Calculated properties

crystal & case & functional & remark & transition level above valence band of In0.5Ga0.5As (-1/-3) [eV] & transition level above valence band of In0.5Ga0.5As (-2/-3) [eV] \\
\hline
an As vacancy near the interface of Al2O3 on cation-terminated In0.5Ga0.5As(001) & 7.9 Å into the In0.5Ga0.5As from interface 1, the upper cation-terminated (001) face of In0.5Ga0.5As against Al2O3, at a site bonded to 2 Ga + 2 In & TASK & one site in one model; one charge is only metastable; the defect moves or rebonds away from this site; not converged with the cell's size; the same calculation in HSE06 missed its lab check & 0.98 & 0.90 \\